Computed values

L12 La3In (space group Pm-3m); r²SCAN+rVV10; bulk modulus K 39 GPa
Ag3HgPO4 (space group C2); HSEsol; calculated band gap E_g 0.59 eV